Simulation summary

trigonal ordered Ba0.75Sr0.25Cu in P3m1
functional: r2SCAN+rVV10
mean Bader charge (Ba): 0.78 e
mean Bader charge (Sr): 0.83 e
mean Bader charge (Cu): -0.79 e